First-principles data

We ran r²SCAN on the Cu-O pair (Cu on Ir's site and O off-centre on a vacant Ir site) in Ir [Fm-3m] (108-site supercell, 4.85 Å apart, on lattice sites 4.72 Å apart, sharing no host neighbours, O beside 3 Ir) and found that its shortest O-Ir distance is 2.00 Å and its displacement of O off the lattice site is 1.13 Å.